- cubic Ne (#229): TASK calculated band gap 17.64 eV [experiment: Ne (solid, Fm-3m): band gap 21.4 eV (single crystal)]
- La4SnPTe2 (P2/m): r2SCAN meta-GGA mean distance from the P site to its 6 nearest neighbours 3.078 Å
- hexagonal Hf₄ZnC₃ (#194): OFR2 (remark: doubtful: it includes the strain energy of another functional's geometry) formation energy -0.91 eV per atom
- hexagonal PdAg₃ (#194): vdW-DF2 density of states within about 0.2 eV of the Fermi level 0.300 states/eV per atom
- tetragonal ordered Mg₀.₅Zn₀.₅S (#115): HSE06 hybrid DFT (remark: without LO-TO splitting) highest zone-center phonon frequency 349 cm⁻¹
- In2Al4As5P (P3m1): WC formation energy -0.35 eV per atom
- orthorhombic Cr₂OSBr₂ (#59), external pressure of 0.5 GPa: DFT-LDA net magnetic moment 1.00 μB per atom
- tetragonal ordered Cd₀.₂Zn₀.₈S₀.₆Se₀.₄ (#119): DFT (PBEsol) volume 21.5 Å³ per atom
- rhombohedral NaAg₂AlCl₆ (#146), under biaxial strain of +2.4% in the (10-10) plane: DFT (PBEsol) calculated smallest direct gap 2.418 eV
- RbBe4As3 (P4/mmm): BEEF-vdW hole mass (harmonic mean over directions) 0.268 m_e, shear modulus (Hill average) 30.97 GPa, Young's modulus (Hill average) 75.66 GPa, elastic constant C11 131.0 GPa, elastic constant C12 4.89 GPa
- orthorhombic LaLu₂TaO₇ (#63): HSE06+BSE (remark: doubtful) binding energy of the lowest direct exciton 0.652 eV, energy of the lowest bright exciton 4.756 eV
- NiPd3InBi (P3m1): MACE-MPA-0 (machine-learned potential) formation energy -0.22 eV per atom